Computed values

Co at the Y position (Co_Y) in bixbyite O₃Y₂ (Y site surrounded by 6 O atoms averaging 2.28 Å away, m_tot(q = 0) = 4 μB, m_tot(q = -1) = 3 μB) was studied in hybrid DFT (HSE06) (remark: the host also self-traps holes; such energies were too low in their lab check), where its vertical photoluminescence energy for hole capture at charge -1 equals 0.94 eV and its E_opt (vertical), hole photoionization to the valence band from charge 0 equals 3.28 eV.
Within hybrid DFT (HSE06), a substitutional Te impurity paired with a substitutional B impurity (Te_Si–B_Si) in Si-I (N↑ − N↓ equivalent to 0 μB at q = +1 and 1 μB at q = 0) (remark: depends on the cell's size; such values missed their lab check) is found to have a Franck–Condon shift d_FC in charge state +1, from the geometry of charge state 0 of 0.02 eV, an electron–phonon coupling strength (Huang–Rhys factor) in charge state +1, from the geometry of charge state 0 of 0.59, an effective mode energy in charge state +1, one-dimensional +1/0 configuration coordinate of 38 meV, a Franck–Condon shift d_FC in charge state 0, from the geometry of charge state +1 of 0.02 eV, an electron–phonon coupling strength (Huang–Rhys factor) in charge state 0, from the geometry of charge state +1 of 0.57 and an effective mode energy in charge state 0, one-dimensional +1/0 configuration coordinate of 36 meV.